Calculated properties

crystal  space group  method  E_form [eV atom⁻¹]
Sc2NbAs3  I4/mmm  r2SCAN  -1.18
Co1 Ni6 Sn1  P4/mmm  PBEsol  -0.08